DFT results

Bi2Sr5Te2S6 (space group P-3m1, trigonal), electron carriers | HSE06 + spin-orbit coupling | Seebeck coefficient at 600 K and a carrier concentration of 1e+18 cm⁻³ -361 μV K⁻¹ | Seebeck coefficient at 600 K and a carrier concentration of 1e+19 cm⁻³ -168 μV K⁻¹ | Seebeck coefficient at 600 K and a carrier concentration of 1e+20 cm⁻³ -61 μV K⁻¹
BaLa2O4 (space group Fd-3m), electrons | HSE06 + spin-orbit coupling | Seebeck coefficient at 600 K and a carrier concentration of 1e+18 cm⁻³ -500 μV K⁻¹ | Seebeck coefficient at 600 K and a carrier concentration of 1e+19 cm⁻³ -305 μV K⁻¹ | Seebeck coefficient at 600 K and a carrier concentration of 1e+20 cm⁻³ -138 μV K⁻¹ | Seebeck coefficient at 600 K and a carrier concentration of 1e+21 cm⁻³ -76 μV K⁻¹
Sn4SeS3 (space group Pm), electrons | HSE06 + spin-orbit coupling | Seebeck coefficient at 600 K and a carrier concentration of 1e+18 cm⁻³ -485 μV K⁻¹ | Seebeck coefficient at 600 K and a carrier concentration of 1e+19 cm⁻³ -292 μV K⁻¹ | Seebeck coefficient at 600 K and a carrier concentration of 1e+20 cm⁻³ -138 μV K⁻¹ | Seebeck coefficient at 600 K and a carrier concentration of 1e+21 cm⁻³ -78 μV K⁻¹
Rb2KScF6 (space group I4/m), holes | r2SCAN + spin-orbit coupling (remark: The holes are so heavy that they may hop rather than move in bands, which the calculation assumes) | Seebeck coefficient at 600 K and a carrier concentration of 1e+18 cm⁻³ 911 μV K⁻¹ | Seebeck coefficient at 600 K and a carrier concentration of 1e+19 cm⁻³ 713 μV K⁻¹ | Seebeck coefficient at 600 K and a carrier concentration of 1e+20 cm⁻³ 514 μV K⁻¹ | Seebeck coefficient at 600 K and a carrier concentration of 1e+21 cm⁻³ 317 μV K⁻¹
Al2BaO4 (space group Ama2, orthorhombic), p-type carriers | HSE06 + spin-orbit coupling | Seebeck coefficient at 600 K and a carrier concentration of 1e+18 cm⁻³ 706 μV K⁻¹ | Seebeck coefficient at 600 K and a carrier concentration of 1e+19 cm⁻³ 508 μV K⁻¹ | Seebeck coefficient at 600 K and a carrier concentration of 1e+20 cm⁻³ 314 μV K⁻¹ | Seebeck coefficient at 600 K and a carrier concentration of 1e+21 cm⁻³ 151 μV K⁻¹
Ba2OSe (space group P4/nmm), holes | HSE06 + spin-orbit coupling | Seebeck coefficient at 600 K and a carrier concentration of 1e+18 cm⁻³ 711 μV K⁻¹ | Seebeck coefficient at 600 K and a carrier concentration of 1e+19 cm⁻³ 512 μV K⁻¹ | Seebeck coefficient at 600 K and a carrier concentration of 1e+20 cm⁻³ 317 μV K⁻¹ | Seebeck coefficient at 600 K and a carrier concentration of 1e+21 cm⁻³ 143 μV K⁻¹
Bi2ZnSr (space group I4/mmm, tetragonal), p-type carriers | HSE06 + spin-orbit coupling | Seebeck coefficient at 600 K and a carrier concentration of 1e+18 cm⁻³ -32 μV K⁻¹ | Seebeck coefficient at 600 K and a carrier concentration of 1e+19 cm⁻³ -30 μV K⁻¹ | Seebeck coefficient at 600 K and a carrier concentration of 1e+20 cm⁻³ -11 μV K⁻¹ | Seebeck coefficient at 600 K and a carrier concentration of 1e+21 cm⁻³ 47 μV K⁻¹
orpiment (As2S3) (space group P21/c), holes | HSE06 + spin-orbit coupling | Seebeck coefficient at 600 K and a carrier concentration of 1e+18 cm⁻³ 664 μV K⁻¹ | Seebeck coefficient at 600 K and a carrier concentration of 1e+19 cm⁻³ 466 μV K⁻¹ | Seebeck coefficient at 600 K and a carrier concentration of 1e+20 cm⁻³ 272 μV K⁻¹ | Seebeck coefficient at 600 K and a carrier concentration of 1e+21 cm⁻³ 106 μV K⁻¹